Simulation summary

At the r²SCAN level, hexagonal LiZnSb in P63mc shows an energy cost of separating out antimony as the elemental solid of 0.54 eV per Sb atom.